First-principles data

compound, space group, system, method, remark, result
cubic AlLaO3, No. 221, +2% [110] uniaxial strain, DFT (PBEsol), -, "strain-induced change in total energy 4.388 meV per atom; σ (uniaxial, tension positive) 6.716 GPa"
Fe3Pt2Ni3, Pmmm, -1% biaxial strain in the (010) plane, EAM (force field), -, strain-induced change in total energy 0.996 meV per atom; mean in-plane stress σ∥ (positive = tensile) -1.416 GPa
WSeTe, -, "2D form, under an in-plane biaxial strain of +2.4%", r2SCAN meta-GGA, -, "strain-induced change in total energy 15.12 meV per atom; average in-plane stress σ2D (+ tensile, − compressive) 2.874 N/m"
Zr3Te2S, No. 155, +1.6% biaxial (0001) strain at constant perpendicular cell length, PET-OMat-S (machine-learned potential), -, strain-induced change in total energy 7.296 meV per atom; mean in-plane stress σ∥ (positive = tensile) 3.150 GPa
GdGa, No. 63, (001)-plane biaxial strain: +1%, PET-OMat-S (machine-learned potential), -, strain-induced change in total energy 1.472 meV per atom; mean in-plane stress σ∥ (positive = tensile) 0.929 GPa
laitakarite (Bi4Se3), -, (11-20)-plane biaxial strain: +2%, PET-OMat-S+D3(BJ) (machine-learned potential), -, strain-induced change in total energy 4.452 meV per atom; mean in-plane stress σ∥ (positive = tensile) 1.204 GPa
BaFe2P2I2, No. 71, +1% [100] uniaxial strain, MACE-MPA-0 (machine-learned potential), doubtful: it relaxed to a cell whose proportions differ from the given one's by over 8%, "strain-induced change in total energy 0.438 meV per atom; σ (uniaxial, tension positive) 0.447 GPa"
Cu2GaAlO4, P-3m1, -2% biaxial strain in the (0001) plane, MACE-MPA-0+D3(BJ) (machine-learned potential), -, strain-induced change in total energy 8.366 meV per atom; mean in-plane stress σ∥ (positive = tensile) -6.670 GPa